## TiAs (P6_3/mmc), +3% uniaxial deformation along [11-20]
DFT-PBEsol results
density of states within about 0.2 eV of the Fermi energy: 0.443 states/eV per atom
strain-induced change in total energy: 6.699 meV/atom
uniaxial tensile stress (negative in compression): 4.226 GPa